rev-vdW-DF2 run on reaction H2* + Cl* → HCl* + H* on Si-terminated Mo3Si(110) precovered with 8.9 Cl per nm², lateral cell area: 1.35 nm² (remark: the layer rearranges into a higher form than its reference, and a lower one may exist; the barrier may be too low, as DFT didn't follow the whole path) finished: TS bond distance of the cleaving H–H bond = 1.76 Å, hydrogen-chlorine distance in the activated complex (bond being formed) = 1.32 Å, absolute value of the transition-state imaginary frequency, frozen slab = 296 cm⁻¹, q_ads(TS), net Bader charge = -0.57 e, ZPE correction to Ea,fwd = 0.10 eV